Compound	System	Method	Remark	Result
the reaction SiHBr3* → SiBr3* + H* on Si-terminated tetragonal WSi2(112)	-	harmonic transition-state theory on RPBE//rev-vdW-DF2	-	log10 of the backward rate constant in s⁻¹ (300 °C, per site at unit coverages) -3.5; log10 of the reaction probability per collision from the gas (300 °C) -11.2
HfO2(-111) (monoclinic, hydroxylated, 2.3 terminal OH nm⁻² + 2.3 bridging OH nm⁻²)	O atom (in C9H17HfN2O3; bonded to 2 O) of the adsorbed product of the step O-Hf(C5H5)(NMe2)2* + O3 → O-Hf(NMe2)2(C5H5O3)* (earlier: HfCp(NMe2)3 binds at O-H and loses NMe2 as HNMe2), at a coverage of 0.76/nm²	PBEsol ΔSCF on r²SCAN+rVV10 geometries	not checked against measurements; the product may have lower forms; less sure, as electrons probably drifted into a level that the hole pulls down	core-level O 1s binding-energy shift (relative to O bonded to 2 O in gaseous O3) -7.69 eV